compound	system	functional	remark	result
the gas-phase reaction Rh(acac)(cod) + H2 → RhH(cod) + Hacac	acac: acetylacetonato, cod: 1,5-cyclooctadiene	PBE0-D3(BJ)	not checked against measurements; the saddle lies below the separated products; oxidative addition wasn't searched	enthalpy of activation at 298 K (one step, relative to separated reactants) 100.5 kJ mol⁻¹; activation entropy at 298 K and 1 bar for a single step, relative to separated reactants -99 J/(mol K)
the gas-phase reaction Zr(NMe2)3(OtBu) → Zr(NMe2)3(OH) + Me2C=CH2	-	r2SCAN-D4//PBE0-D3(BJ)	not checked against measurements	ΔH^‡(298 K), single step 233.1 kJ mol⁻¹
gas-phase reaction TiH(NMe2)3 → Ti(NMe2)2 + HNMe2	-	ωB97M-V//PBE0-D3(BJ)	not checked against measurements; the saddle lies below the separated products; the program warned about an electronic state; the products need a change of spin	ΔH^‡(298 K), single step 199.5 kJ mol⁻¹; Gibbs activation energy of the one-step reaction at 298 K and 1 bar 195 kJ mol⁻¹; Gibbs activation energy of the one-step reaction at 500 K and 1 bar 193 kJ mol⁻¹; Gibbs activation energy of the one-step reaction at 700 K and 1 bar 192 kJ mol⁻¹
gas-phase reaction Mg(NEtMe)2 → MgH(NEtMe) + MeN=CHMe	-	ωB97M-V//PBE0-D3(BJ) in PySCF	not checked against measurements; the saddle lies below the separated products	ΔH^‡(298 K), single step 118.8 kJ mol⁻¹
HfI4 + HCl → HfClI3 + HI (gas-phase protonolysis)	-	PW6B95-D3(BJ)//ωB97X-D3(BJ)	the same calculation in ωB97M-V missed its lab check on activation energies	298 K activation enthalpy for the singlet channel measured from the separated-reactant asymptote 19.8 kJ mol⁻¹
bimolecular gas-phase abstraction step SiH3 + WO2Cl2 → SiH3Cl + WO2Cl	-	ωB97M-V//ωB97X-D3(BJ)	this method missed its lab check on activation energies; strong spin-orbit coupling is left out	activation enthalpy ΔH‡ at 298 K for the doublet pathway from isolated reactants -20.5 kJ mol⁻¹
gas-phase reaction S(OEt)2 → SH(OEt) + MeCHO	-	PBE0-D3(BJ)	not checked against measurements	ΔH^‡(298 K), single step 202.6 kJ mol⁻¹; entropy of activation at 298 K and 1 bar (one step) -4 J/(mol K)
gas-phase reaction BH2(OSiMe3) → BH + SiMe3(OH)	-	r2SCAN-D4//PBE0-D3(BJ)	not checked against measurements; the saddle lies below the separated products	ΔH^‡(298 K), single step 452.1 kJ mol⁻¹
SiH3N(CH3)2 + Si2H6 → CH3N(CH3)SiH2SiH3 + SiH4 (silylation, gas phase)	-	r2SCAN-D4//ωB97X-D3(BJ)	not checked against measurements	298 K activation enthalpy for the singlet channel measured from the separated-reactant asymptote 199.9 kJ mol⁻¹
gas-phase reaction Si(CH3)2(N(CH3)2)2 + Si(OH)(OSiH3)3 → Si(OH)(CH3)2(N(CH3)2) + Si(OSiH3)3(N(CH3)2)	second reactant: a molecular model of a lone silanol; surface modeled: silica	ωB97M-V//ωB97X-D3(BJ)	not checked against measurements	298 K activation enthalpy for the singlet channel measured from the separated-reactant asymptote 63.7 kJ mol⁻¹
gas-phase reaction InH2(NHtBu) → InH + tBuNH2	-	ωB97M(2)//PBE0-D3(BJ)	not checked against measurements	ΔH^‡(298 K), single step 202.8 kJ mol⁻¹
bimolecular gas-phase abstraction step CH3 + GeCl4 → CH3Cl + GeCl3	-	r2SCAN-D4//ωB97X-D3(BJ)	the same calculation in ωB97M-V missed its lab check on activation energies	activation enthalpy ΔH‡ at 298 K for the doublet pathway from isolated reactants 51.0 kJ mol⁻¹
gas-phase oxidative addition of NH3 to CuCl to form CuH(NH2)Cl	-	ωB97M-V//ωB97X-D3(BJ)	this method missed its lab check on activation energies	ΔH‡ (298 K, triplet path, vs. separated reactants) 276.5 kJ mol⁻¹
gas-phase reaction SnEt2 → SnHEt + C2H4	-	PBE0-D3(BJ)	not checked against measurements; the saddle lies below the separated products	ΔH^‡(298 K), single step 80.9 kJ mol⁻¹; entropy of activation at 298 K and 1 bar (one step) -9 J/(mol K)
gas-phase reaction Pd(dmap)2 + H2O → Pd(OH)(dmap) + Hdmap	dmap: 1-dimethylamino-2-propoxo	ωB97M-V//PBE0-D3(BJ)	not checked against measurements; the saddle lies below the separated products; the barrier from the reactants' complex may be much higher	enthalpy of activation at 298 K (one step, relative to separated reactants) 53.1 kJ mol⁻¹; single-step activation free energy from separated reactants at 298 K and 1 bar 98 kJ mol⁻¹; single-step activation free energy from separated reactants at 500 K and 1 bar 129 kJ mol⁻¹; single-step activation free energy from separated reactants at 700 K and 1 bar 160 kJ mol⁻¹
gas-phase reaction Al(N(CH3)2)2(CH3O) → AlH(N(CH3)2)2 + HCHO	-	optB88-vdW//PBE0-D3(BJ)	the same calculation in ωB97M-V missed its lab check on main-group barriers; the saddle lies below the separated products	ΔH‡_298 (single step) 187.2 kJ mol⁻¹
the gas-phase ligand exchange IrF6 + TiCl4 → IrClF5 + TiCl3F	-	r2SCAN-D4//ωB97X-D3(BJ)	not checked against measurements; strong spin-orbit coupling is left out	transition-state enthalpy relative to the free reactants at 298 K for the quartet pathway 129.1 kJ mol⁻¹
gas-phase reaction Al(C2H5)I2 → AlHI2 + C2H4	-	PBE0-D3(BJ)	the same calculation in ωB97M-V missed its lab check on main-group barriers; the saddle lies below the separated products	ΔH‡_298 (single step) 140.5 kJ mol⁻¹; activation entropy at 298 K and 1 bar (one step) -18 J/(mol K)
Ni(CH2CHCH2)2 + N2H4 → Ni(CH2CHCH2)(NH2NH) + CH3CHCH2 (gas-phase protonolysis)	-	PW6B95-D3(BJ)//ωB97X-D3(BJ)	the same calculation in ωB97M-V missed its lab check on activation energies	298 K activation enthalpy for the singlet channel measured from the separated-reactant asymptote 69.9 kJ mol⁻¹
the gas-phase reaction ZrCp2Me2 + HF → ZrCpMe2F + CpH	-	CCSD(T)//PBE0-D3(BJ)	not checked against measurements; the barrier from the reactants' complex may be much higher	enthalpy of activation at 298 K (one step, relative to separated reactants) 79.8 kJ mol⁻¹
gas-phase reaction LaCp3 + H2O → LaCp2(OH) + CpH	-	r2SCAN-D4//PBE0-D3(BJ)	not checked against measurements; the saddle lies below the separated products; the barrier from the reactants' complex may be much higher	enthalpy of activation at 298 K (one step, relative to separated reactants) 12.1 kJ mol⁻¹
the gas-phase abstraction Co(tmeda)Cl2 + H → Co(CH3N(CH2)CH2CH2N(CH3)CH3)Cl2 + H2	tmeda: tetramethylethylenediamine	r2SCAN-D4//ωB97X-D3(BJ)	the same calculation in ωB97M-V missed its lab check on activation energies; spin-contaminated	ΔH‡ (298 K, triplet path, vs. separated reactants) -10.3 kJ mol⁻¹
gas-phase reaction TiI4 + NH3 → TiI3(NH2) + HI	-	CCSD(T)//PBE0-D3(BJ)	not checked against measurements; the barrier from the reactants' complex may be much higher	enthalpy of activation at 298 K (one step, relative to separated reactants) 67.6 kJ mol⁻¹
gas-phase ligand exchange Si(CH3)3(N(CH3)2) + SiH3N(CH3)2 → Si(CH3)2(N(CH3)2)2 + SiH3CH3	-	PBE0-D3(BJ)//ωB97X-D3(BJ)	not checked against measurements	298 K activation enthalpy for the singlet channel measured from the separated-reactant asymptote 200.7 kJ mol⁻¹